Simulation summary

Calculations on calcium nitride (Ca2N) in P-3m1 with r²SCAN+rVV10 yield a V_zz(Ca) of 0.69 ×10²¹ V/m², a η of the EFG at Ca of 0.00, a magnitude of the Ca quadrupole coupling constant of 0.680 MHz, a Ca NQR frequency ν_NQR (highest line) of 0.146 MHz, a V_zz(N) of 1.31 ×10²¹ V/m² and a η of the EFG at N of 0.00.